Within HLE16, beta-lithium nitride [P6₃/mmc, #194] (+1.5% [11-20]/[1-100] shear strain) is found to have a hole eff. mass (directional harmonic avg.) of 1.286 m0.
rhombohedral BaCaBiBr [R-3m, #166] (ε_[1-100] = -1.5%, uniaxial) was studied in r2SCAN meta-GGA, where its hole eff. mass (directional harmonic avg.) equals 1.355 m0, its strain energy Es equals 0.891 meV per atom and its longitudinal stress in uniaxial tension (+) or compression (−) equals -0.443 GPa.
Within MS0, monoclinic silicon dioxide (SiO₂) [P2₁, #4] (+4.5% [100]/[010] shear strain) is found to have a hole eff. mass (directional harmonic avg.) of 2.377 m0, a strain energy Es of 2.719 meV per atom and a shear stress of 1.236 GPa.
pyrochlore indium germanate (under biaxial strain of -0.75% in the (111) plane) was studied in DFT (PBEsol), where its hole eff. mass (directional harmonic avg.) equals 1.815 m0, its strain energy Es equals 1.194 meV per atom and its mean in-plane normal stress in the tension-positive convention equals -2.216 GPa.
Within DFT (PBEsol), orthorhombic BAlN₂ [Pca2₁, #29] is found to have a hole eff. mass (directional harmonic avg.) of 0.656 m0.
rhombohedral In₂PbZrO₆ [R3, #146] was studied in DFT (PBEsol), where its hole eff. mass (directional harmonic avg.) equals 2.378 m0 and its median ħω of optical transitions equals 6.213 eV.
Within r2SCAN meta-GGA, tetragonal KAu₂P [I-42d, #122] (+1.5% (001) biaxial strain, out-of-plane dimension fixed) is found to have a hole eff. mass (directional harmonic avg.) of 0.299 m0, a strain energy Es of 2.087 meV per atom and a mean in-plane normal stress in the tension-positive convention of 0.652 GPa.
Within DFT (PBEsol), monoclinic CsInAs [C2/m, #12] (remark: doubtful) is found to have a hole eff. mass (directional harmonic avg.) of 1.308 m0.
Within HSE06 hybrid DFT, orthorhombic Li₂HgGeS₂Se₂ [Fmm2, #42] (under biaxial strain of +1% in the (001) plane) (remark: doubtful) is found to have a hole eff. mass (directional harmonic avg.) of 0.593 m0.
monoclinic C₆H₄BCl₃N₂Te [C2/m, #12] (lattice fixed to that of C₆H₄BCl₃N₂Se) was studied in r2SCAN+D3(BJ) (remark: doubtful), where its hole eff. mass (directional harmonic avg.) equals 1.192 m0.
ScInO3 [P2/m] was studied in GAM (remark: doubtful), where its hole eff. mass (directional harmonic avg.) equals 2.422 m0.
Within r2SCAN+D3(BJ), triclinic C₄H₅N₃O₂ [P1, #1] (ε_[010] = -1%, uniaxial) is found to have a hole eff. mass (directional harmonic avg.) of 1.702 m0, a strain energy Es of 0.109 meV per atom and a longitudinal stress in uniaxial tension (+) or compression (−) of -0.394 GPa.
Within r2SCAN+rVV10, trigonal Cd₂Mg₆S₅Te₃ [P3m1, #156] is found to have a hole eff. mass (directional harmonic avg.) of 0.378 m0.
trigonal Ge₆SSeTe₄ [P-3m1, #164] was studied in vdW-DF2 (remark: doubtful), where its hole eff. mass (directional harmonic avg.) equals 0.105 m0.
Within r2SCAN meta-GGA, orthorhombic Be₂AsN₃ [Cmc2₁, #36] is found to have a hole eff. mass (directional harmonic avg.) of 0.665 m0.
rhombohedral AgLaSe₂ [R-3m, #166] was studied in DFT (PBEsol) (remark: doubtful), where its hole eff. mass (directional harmonic avg.) equals 0.433 m0.
Ba6HfZr3O14 [Amm2] was studied in r2SCAN meta-GGA (remark: doubtful), where its hole eff. mass (directional harmonic avg.) equals 1.482 m0.
Within DFT (PBEsol), rhombohedral Be₂Mg₃Se₂Te₃ [R3m, #160] (under biaxial strain of -1% in the (0001) plane) is found to have a hole eff. mass (directional harmonic avg.) of 0.433 m0, a strain energy Es of 1.429 meV per atom and a mean in-plane normal stress in the tension-positive convention of -0.868 GPa.
Within LAK, orthorhombic Pb₃ZrTi₂O₉ [Cmmm, #65] (pressure: 6 GPa) (remark: doubtful) is found to have a hole eff. mass (directional harmonic avg.) of 0.524 m0.
Li2ThBi2 [P-3m1] (at 2 GPa) was studied in DFT (PBEsol), where its hole eff. mass (directional harmonic avg.) equals 0.258 m0.
Within MS2, Sr2HFBr2 [P-4m2] (on the lattice of Ba2HFBr2) (remark: doubtful) is found to have a hole eff. mass (directional harmonic avg.) of 1.367 m0.
orthorhombic CClN [Pmmn, #59] (pressure: 1.5 GPa) was studied in rVV10 (remark: doubtful), where its hole eff. mass (directional harmonic avg.) equals 2.397 m0.
Within DFT (PBEsol), fergusonite yttrium niobate [C2/c, #15] (+3.38% [100]/[010] shear strain) is found to have a hole eff. mass (directional harmonic avg.) of 1.791 m0, a strain energy Es of 2.701 meV per atom and a shear stress of 2.083 GPa.
triclinic SrSbS₄ [P-1, #2] (+3% (001) biaxial strain, out-of-plane dimension fixed) was studied in r2SCAN meta-GGA (remark: doubtful), where its hole eff. mass (directional harmonic avg.) equals 1.655 m0.